First-principles data

Compound; Space group; System; Method; Result
tetragonal CuNaO2; #123; -; DFT-PBEsol; "average DOS within approximately ±0.2 eV of the Fermi level 0.840 states/eV per atom; mean magnitude of the group velocity on the Fermi surface 2.582 10⁵ m/s; energy difference ΔE with respect to the Cmcm phase 237.2 meV per atom"
B8 AlAs; -; -; DFT-PBEsol; "average DOS within approximately ±0.2 eV of the Fermi level 0.206 states/eV per atom; mean magnitude of the group velocity on the Fermi surface 6.506 10⁵ m/s; energy relative to wurtzite 164.5 meV per atom"
δ2-MoN; -; -; DFT-PBE; "average DOS within approximately ±0.2 eV of the Fermi level 0.471 states/eV per atom; mean magnitude of the group velocity on the Fermi surface 6.887 10⁵ m/s"
hexagonal Ru3Co3MoW; #187; at 5 gigapascals; LAK; average DOS within approximately ±0.2 eV of the Fermi level 0.602 states/eV per atom
orthorhombic NiCoRuGe6; #44; keeping the RuCoNiSi6 lattice; PW91; average DOS within approximately ±0.2 eV of the Fermi level 0.352 states/eV per atom
rhombohedral FeTlO3; #167; -; DFT-PBEsol; "average DOS within approximately ±0.2 eV of the Fermi level 0.480 states/eV per atom; spin polarization P close to the Fermi level -47.39 %; highest spin moment of any atom 2.846 Bohr magnetons"
orthorhombic V2ZrHfSi4; #25; -; DFT-PBEsol; average DOS within approximately ±0.2 eV of the Fermi level 0.499 states/eV per atom
rhombohedral TiZrC; #160; -; DFT (LDA); "average DOS within approximately ±0.2 eV of the Fermi level 0.563 states/eV per atom; mean magnitude of the group velocity on the Fermi surface 3.156 10⁵ m/s"
hexagonal TiC; #194; -; RPBE; average DOS within approximately ±0.2 eV of the Fermi level 0.124 states/eV per atom
Pt2VTe6; -; 2D sheet; DFT (r2SCAN); "average DOS within approximately ±0.2 eV of the Fermi level 0.333 states/eV per atom; spin polarization P close to the Fermi level 47.52 %; highest spin moment of any atom 1.873 Bohr magnetons"
hexagonal ordered Ta0.5Nb0.5Te2; #187; (0001)-plane biaxial strain: +2%; optB88-vdW; average DOS within approximately ±0.2 eV of the Fermi level 1.008 states/eV per atom
RuIr; P-6m2; +1% biaxial strain in the (10-10) plane, other dimensions held; DFT-PBE; "average DOS within approximately ±0.2 eV of the Fermi level 0.969 states/eV per atom; mean magnitude of the group velocity on the Fermi surface 5.181 10⁵ m/s; E_strain 6.772 meV per atom; average in-plane stress (tensile positive) 7.668 GPa"